First-principles data

* cesium nickel tin selenide (CsNi<sub>5</sub>SnSe<sub>2</sub>) [P4/mmm], (001) surface plane, spin-restricted: PBE surface energy 0.20 J m⁻²